| crystal | case | theory | remark | energy of the final state relative to the neutral passivated site alone and a hole at the valence edge of 4H-SiC [eV] |
|---|---|---|---|---|
| a C dangling bond (backed by three Si) near the interface of SiO2 on the polar faces of 4H-SiC | 0.8 Å into the 4H-SiC from interface 2, the C face, (000-1), of 4H-SiC against SiO2, total charge +1, reaction: C-H → bare C + H in a nearby bond | HISS | one path at one site in one model; the products have a lower arrangement; the same calculation in HSE06 missed its lab check | 2.22 |